First-principles data

At the Boltzmann equation in PET-OMat, on a structure that the potential relaxed and DFT didn't, with Ga's mass set to 114.8 level, Ga2MnO4 [Fd-3m] (temperature: 300, grain: 50, mass of: Ga, mass: 114.8) shows a κ_ph,avg (grain size 50 nm, T = 300 K, MLIP-BTE, mass of one species changed) of 4.54 W/(m·K).